Calculated properties

* Na2CuAsSe4 (I-42m, No. 121): r2SCAN (remark: without LO-TO splitting) top zone-centre optical mode 272 cm⁻¹
* In4Ga3AlAs8 (P-4m2, No. 115): PBEsol (remark: without LO-TO splitting) top zone-centre optical mode 354 cm⁻¹